| compound | system | theory | remark | highest filled level relative to the polar Pca21 phase's (aligned at the anions) [eV] | lowest empty level relative to the polar Pca21 phase's (aligned at the anions) [eV] |
|---|---|---|---|---|---|
| carbon-doped t-HfO₂ (P42/nmc), anion-site dopant fraction 1.56%, compensating oxygen-vacancy fraction 1.56% of O sites | unstrained Hf₃₂CO₆₂ supercell | HSE06 on r2SCAN+rVV10 geometries | not checked against measurements; the tetragonal cell is distorted, and is tetragonal only on average | -0.07 | 0.53 |
| co-substituted orthorhombic HfO₂ (space group Pbcn, No. 60) with 6.25% Gd occupancy of the cation sites and 3.12% F occupancy of the anion sites | fully relaxed, single Hf₃₀Gd₂O₆₂F₂ SQS | HSE06 on r2SCAN+rVV10 geometries | not checked against measurements; 4f levels left out | -0.27 | 0.14 |
| Ba/Ta-codoped HfO₂ in the antipolar Pbca phase, 6.25 cation% Ba and 12.5 cation% Ta | fully relaxed, single Hf₂₆Ta₄Ba₂O₆₄ SQS | HSE06 on r2SCAN+rVV10 geometries | not checked against measurements | 0.03 | -0.09 |
| charge-compensated Pr-doped tetragonal ZrO₂ (P42/nmc) with Pr on 12.5% of cation sites and vacancies on 3.12% of O sites | fully relaxed, single Zr₂₈Pr₄O₆₂ SQS | HSE06 on r2SCAN+rVV10 geometries | not checked against measurements; the polar phase is strongly distorted; 4f levels left out | -0.11 | 0.17 |
| charge-compensated Tm-doped tetragonal Hf₀.₅Zr₀.₅O₂ (P42/nmc) with Tm on 12.5% of cation sites and vacancies on 3.12% of O sites | fully relaxed, single Hf₁₄Zr₁₄Tm₄O₆₂ SQS | HSE06 on r2SCAN+rVV10 geometries | not checked against measurements; 4f levels left out | 0.02 | 0.28 |
| (Ba, Ta) co-doped monoclinic Hf₀.₅Zr₀.₅O₂ (P21/c) with 3.12% Ba and 6.25% Ta on the cation sites | fully relaxed, single Zr₁₅Hf₁₄Ta₂BaO₆₄ SQS | HSE06 on r2SCAN+rVV10 geometries | not checked against measurements | 0.05 | 0.00 |
| Si/Ce-codoped Hf₀.₅Zr₀.₅O₂ in the antipolar Pbca phase, 6.25 cation% Si and 6.25 cation% Ce | fully relaxed, single Hf₁₄Zr₁₄Si₂Ce₂O₆₄ SQS | HSE06 on r2SCAN+rVV10 geometries | not checked against measurements | 0.22 | -0.08 |
| (Y, P) co-doped monoclinic Hf₀.₅Zr₀.₅O₂ (P21/c) with 6.25% Y and 6.25% P on the cation sites | fully relaxed, single Hf₁₄Zr₁₄Y₂P₂O₆₄ SQS | HSE06 on r2SCAN+rVV10 geometries | not checked against measurements | -0.10 | -0.25 |